Calculated properties

Compound; System; Method; Result
gaseous MgCl(OSiMe3); name: chloro(trimethylsiloxo)magnesium; ωB97X-D3(BJ); "distance between Mg and Cl 2.175 Å; distance between Mg and O 1.775 Å; Cl–Mg–O valence angle 180 deg"
gaseous MgCl(NHMe); name: chloro(methylamido)magnesium; ωB97X-D3(BJ); "distance between Mg and Cl 2.183 Å; distance between Mg and N 1.880 Å; Cl–Mg–N valence angle 179 deg"
gaseous MgCl⁻; singlet, anion of: magnesium monochloride; ωB97X-D3(BJ); distance between Mg and Cl 2.375 Å